* ZB indium(III) phosphide, substitutional Au impurity at the In site (AuIn): r2SCAN+rVV10 with HSE06 band edges highest stable charge state 0.00 e, lowest stable charge state -2 e
* interstitial oxygen near the interface between amorphous Al2O3 and the underlying amorphous InGaZnO4, 3.9 Å into the amorphous InGaZnO4 from interface 1, bonded to 1 Ga + 2 O at charge +2, bonded to 1 Ga + 2 In at charge -2: DFT-HSE06 (remark: one site in one model; a metastable level; the glass itself may hold the carrier; this method missed its lab check; includes rebonding) vertical charge transition level above the VBM of amorphous InGaZnO4 (charge -1 → -2) 3.42 eV, Franck-Condon relaxation energy in charge state -2 after the vertical transition from -1 1.69 eV, configuration coordinate displacement ΔQ for the -1/-2 transition 12.3 amu^½ Å
* non-crystalline Al2O3 with 7.2 surface OH groups per square nanometer, inhibitor layer of trimethoxy(phenyl)silane (bound by SiPh(OMe)3 + H* → SiC8H11O2* + CH4O), simulation cell cross-section 1.11 nm²: HSE06-D3(BJ)//r2SCAN+rVV10 (remark: r2SCAN+rVV10 missed its lab check on layers' densities and losses; one patch of a glass that a learned potential made; sensitive to the site; the slab has a lower form) mean reaction energy of the molecules added between 0 and 0.9 per nm² -1.40 eV, mean reaction energy of the molecules added between 0.9 and 1.8 per nm² -1.15 eV
* gas-phase DI channel e⁻ + SeOBr → 2e⁻ + SeBr⁺ + O: r2SCAN-D4//ωB97X-D3(BJ) (remark: not checked against measurements) thermodynamic threshold energy at 0 K 13.14 eV
* gaseous MoCl4(NEtMe), name: tetrachloro(ethylmethylamido)molybdenum: ωB97X-D3(BJ) ZPE correction 3.187 eV
* non-crystalline HfO2 with 6.7 surface OH groups per square nanometer, MoCl5 adsorbed on a full inhibitor layer of butanethiol (bound by BuSH + OH* → C4H9S* + H2O; 3.3 per nm²), 1.19 nm² surface unit cell, gas-phase pressure of 10 Pa: transition-state theory on HSE06-D3(BJ)//r2SCAN+rVV10 (remark: not checked against measurements; one patch of a glass that a learned potential made; with estimated vibrations) base-10 logarithm of the equilibrium fractional coverage of the intact adsorbate at 400 °C, without reactions -2.5
* P21/c monoclinic phase of HfO2 with Er dopants at 12.5% of cation sites and charge-neutralizing O vacancies at 3.12% of sites, zero stress, one Hf28Er4O62 special quasirandom structure (SQS): r2SCAN+rVV10 ε_r^S (static, mean) 17.0, smallest principal static relative permittivity, strain-clamped 14.7, intermediate principal clamped static permittivity ε^S 17.4, highest principal component of the static clamped-strain permittivity 18.9
* isolated Ir adatom at an Cu-alloyed B-type step edge on Ir(111) (Cu in alternate edge sites): DFT-PBEsol (remark: the same calculation in r2SCAN+rVV10 missed its lab check on barriers; the adatom is metastable, as it's lower once it enters or rearranges the surface; the added element's arrangement is assumed) energy barrier for adatom hops across the upper terrace 0.447 eV, E_a for hopping along the step foot 0.695 eV, downhill hopping barrier across the step, from the upper edge 1.362 eV, E_ES (hopping), descent saddle relative to terrace saddle 0.574 eV, exchange barrier for interlayer transport down the step, measured from the upper-edge site 0.590 eV, additional step-edge barrier for exchange descent, taken as descent saddle energy minus terrace saddle energy -0.199 eV
* H interstitial in 3:1:2 (In:Ga:Zn) amorphous In-Ga-Zn oxide, Δμ = 0 relative to ½H2, E_F = CBM, sample 3 with 168 atoms: DD-PBE0 (remark: a learned potential made the glass; the activation energy is too high, to judge by measurements; corrected for the glass's own relaxation) ΔE_f(min) + ΔE_m(long-range) for charge state +1 0.45 eV
* otherwise hydrogen-terminated Si(001) 2x1 surface, reaction SiCl2(g) → SiCl2* (addition to dangling bonds; the Si atom bridges the two sites) at the two atoms of one dimer (bare Si and bare Si), periodic surface cell, 2.36 nm²: r2SCAN+rVV10 (remark: not checked against measurements; one of the step's bonds has already formed) adsorption energy before reaction (negative if bound) -2.08 eV
* CH3N(CH2)CH2C(CH3)(O)O* fragmentation step giving CH3N(CH2)CH2* + CH3C(O)O* on an Cu(111) slab: RPBE//rev-vdW-DF2 (remark: not checked against measurements) energy of reaction with all species adsorbed separately -0.84 eV
* reaction of adsorbed SiI with adsorbed H to form adsorbed HI and adsorbed Si on Si-terminated IrSi(011) (indexed with b < a < c): rev-vdW-DF2 (remark: not checked against measurements; an adsorbate has partly split) energy of reaction with all species adsorbed separately 1.19 eV
* cubic diamond (carbon), substitutional O (OC), charge state 0, 2 unpaired spins: DFT-r2SCAN smallest eigenvalue of the on-site force-constant matrix of O 16.2 eV/Å², on-site force constant of O along the intermediate principal axis 32.1 eV/Å², on-site force constant of O along the stiffest direction 39.6 eV/Å²
* the reaction Al(CH3)2Br* → Al(CH3)Br* + CH3* on Mo(321): optB88-vdW//rev-vdW-DF2 (remark: this method puts whole depositions too far uphill) energy of reaction with all species adsorbed separately -0.40 eV
* bare Ru(0001) surface relative to amorphous SiO2 with 4.1 OH nm⁻², initial uptake of RuO4 after the inhibitor 1,3-dimethylimidazol-2-ylidene (100 Pa; a full layer wherever it stays), partial pressure of the precursor: 10 Pa: transition-state theory on optB88-vdW//r2SCAN+rVV10 (no better than guessing on published processes) (remark: r2SCAN+rVV10 missed its lab check on sticking probabilities; first steps on ideal surfaces, not a film's selectivity; one patch of a glass that a learned potential made; the slab has a lower form; this approach missed its lab check on selectivity; uptake on Ru(0001) may be too high; uptake on SiO2 may be too high) log10[uptake rate on Ru(0001) / uptake rate on SiO2] at 150 °C 9.3, log10[uptake rate on Ru(0001) / uptake rate on SiO2] at 250 °C 8.2, log10[uptake rate on Ru(0001) / uptake rate on SiO2] at 350 °C 7.5
* reaction 8 Al(CH3CH(CH2)CH3)3(g) + RuCl2(CO)3(g) → RuAl6(s) + 2 AlCl(g) + 12 CH3CH(CH3)CH3(g) + 12 CH3C(CH2)CH3(g) + 3 CO(g): rev-vdW-DF2 (remark: this method missed its lab check, putting depositions too far uphill) reaction energy from total electronic energies 0.60 eV, free energy of reaction, ΔG_r, at 200 °C and a partial pressure of 1 bar for each gas -14.49 eV, free energy of reaction, ΔG_r, at 300 °C and a partial pressure of 1 bar for each gas -17.44 eV, free energy of reaction, ΔG_r, at 400 °C and a partial pressure of 1 bar for each gas -20.34 eV
* gaseous AlMe2(StBu), name: (tert-butanethiolato)dimethylaluminium: B2GP-PLYP-D3(BJ)//ωB97X-D3(BJ) (remark: not checked against measurements) first vertical ionization energy 8.75 eV, adiabatic ionisation energy 8.23 eV, adiabatic electron affinity (AEA) 0.13 eV, vertical detachment energy of the anion 1.11 eV
* indium(III) antimonide-I, substitutional As impurity at the Sb site (AsSb): r2SCAN+rVV10 with HSE06 band edges (remark: this method missed its lab check) sole stable charge state 0.00 e
* adsorbed Ru(cyclo-C(CH2CH2)CHCHCHCHCH) on the (10-15) facet of ruthenium: rev-vdW-DF2 (remark: this method missed its lab check) ΔE_f (vs. Ru(s), CH4(g), H2(g)) 5.28 eV
* gas-phase reaction MoO2(OH)2 → MoO2(OH) + OH: a collision-limit estimate on ωB97M(2)//PBE0-D3(BJ) (remark: not checked against measurements) log10(k∞,max/s⁻¹) at 200 °C -31.1, log10(k∞,max/s⁻¹) at 300 °C -22.5, log10(k∞,max/s⁻¹) at 400 °C -16.4
* In4AsP3 (P-43m), B interstitial (B_i), atomically ordered alloy: r2SCAN+rVV10 with HSE06 band edges (remark: a charge may not be stable; a lower state may be missing) E(+/3+) - E_VBM 0.19 eV, E_CBM - E(+/3+) 0.96 eV
* antimonselite (antimony(III) selenide), substitutional Ge impurity at the Sb site (GeSb), at the 4c position, 6 × Se at ⟨d⟩ = 2.95 Å, Δμ = 0 for every species exchanged, relative to its elemental phase: r2SCAN+rVV10 with HSE06 band edges (remark: not checked against measurements) formation energy with the Fermi level at midgap 0.35 eV, energetically most favorable charge state, Fermi level halfway between VBM and CBM -1 e
* adlayer of dmbd on Al-terminated RuAl(100), 1.61 nm² cell, dmbd: 2,3-dimethylbutadiene: optB88-vdW//rev-vdW-DF2 (remark: not checked against measurements; a forced packing, past saturation; lies above a mixture of thinner and denser layers in rev-vdW-DF2) integral adsorption energy per adsorbate at 3.1 nm⁻² (negative if bound) -1.37 eV
* amorphous phase of In-Ga-Zn-O with 2:2:1 cation stoichiometry, O atom (bonded to 2 In and 1 Ga at 1.86 to 2.19 Å), sample 8, generated by quenching, no defect introduced: HSE06 on r2SCAN geometries (remark: such values missed their lab check; a learned potential made the glass; the sign means little, as η is near 1) ¹⁷O C_Q -4.30 MHz
* quartz (silicon dioxide) (P3_221), N-P pair (NO–PSi), charge -1, spin 1/2, about C1 symmetry, nucleus: Si with 4 O at 1.61 to 1.62 Å, 3.03 Å from the atom with the most spin: PBEsol on HSE06 geometries (remark: this charge is never the stable one) ∫(ρ↑ − ρ↓) dV over the atom's Voronoi cell 0.007 electrons
* β-Si3N4(0001) with 6.0 OH and 6.0 NH per nm², H2O adsorbed on a full inhibitor layer of bis(dimethylamino)dimethylsilane (bound by SiMe2(NMe2)2 + H* → SiC4H12N* + C2H7N; 2.0 per nm²), 1.50 nm² cell, gas at 10 Pa: transition-state theory on HSE06-D3(BJ)//r2SCAN+rVV10 (remark: r2SCAN+rVV10 missed its lab check on layers' densities and losses; the slab has a lower form) base-10 logarithm of the equilibrium fractional coverage of the intact adsorbate at 250 °C, without reactions -9.6
* Ga2O3 (amorphous), Ga atom (bonded to 5 O; 3.32 Å from the defect) at interstitial H (charge -1; as H on metal; nearest metals Ga at 1.5 Å, Ga at 3.0 Å, Ga at 3.1 Å, Ga at 3.1 Å and Ga at 3.2 Å): DFT-r2SCAN (remark: not checked against measurements; a learned potential made the glass; usually not the lowest form at this charge; without the cell's charged background, about 0.2 eV higher per unit of positive charge; with the core hole its sign may differ) ΔE_B(Ga 1s, initial state) with respect to the pristine-film Ga average -0.03 eV, Ga 1s binding energy shift without final-state effects, relative to the same atom in the absence of the defect -0.11 eV
* epitaxial Re film lattice-matched in plane to bare cubic TaN(100), 1 monolayer: r2SCAN+rVV10 (remark: depends on the slab's thickness, as the crystal is unstable; includes a change of the substrate itself; a soft, vacancy-free slab, unlike the real crystal; the slab's layers can slide, which moves energies by 0.2 eV) electronic work function (EWF) 4.49 eV, minimum first-layer–substrate N distance 2.05 Å, first-layer Bader charge per atom -0.16 e, absolute value of the Hirshfeld-projected spin moment per atom, top layer 0.00 μ_B, d-band center of the top layer relative to the Fermi level -0.48 eV
* gaseous Sb(OEt)⁺, doublet, cation of: ethoxoantimony: ωB97X-D3(BJ) Hirshfeld atomic charge of Sb 0.90 e, Hirshfeld group charge q(OEt) 0.10 e, Hirshfeld spin density on Sb 0.90, Hirshfeld spin on the OEt group 0.10
* V-doped polar orthorhombic (Pca2_1) HfO2 with V on 12.5% of the cation sites and compensating vacancies on 3.12% of the cation sites, zero pressure, single Hf27V4O64 SQS realization, uniform (no nucleation or domain walls) switching via Pbcm with through-plane O displacement past the cations: DFT (LDA) (remark: not checked against measurements) ΔE_sw (switching barrier) 133.2 meV per formula unit, ΔE(reversed − initial), same dopant site occupancy 6.2 meV per formula unit, ferroelectric polarization P_s along c, half of the total reversal 2P_s 79.8 μC/cm²
* dissociation of SiH2N(C(CH3)(NCH(CH3)2))(CH(CH3)2)* into SiHN(C(CH3)(NCH(CH3)2))(CH(CH3)2)* and H* on Co/Si-terminated CoSi(100): rev-vdW-DF2 Si-H bond length in the transition state (breaking bond) 2.33 Å, magnitude of the imaginary frequency at the transition state in the rigid-slab approximation 251 1/cm, net Bader charge of the adsorbate at the transition state -0.18 e, zero-point vibrational energy correction to the forward reaction barrier -0.08 eV
* the sublimation Al2(C4H11N2)2(Me)4(s) → Al2(C4H11N2)2(Me)4(g) (C4H11N2 has SMILES CC(C)(C)N[NH-]), molecular crystal, space group Pca21, 4 formula units per primitive cell, hypothetical packing copied from the Ga analogue, an ordered model of a disordered crystal: PBE0-D4//rev-vdW-DF2 (remark: the same calculation in rev-vdW-DF2 missed its lab check on differences between like compounds) energy of sublimation in the static-lattice approximation 100.5 kJ mol⁻¹, subl. enthalpy (298 K, ΔE_static − 2RT approximation) 95.5 kJ mol⁻¹, D4 dispersion correction to the static sublimation energy 116.4 kJ mol⁻¹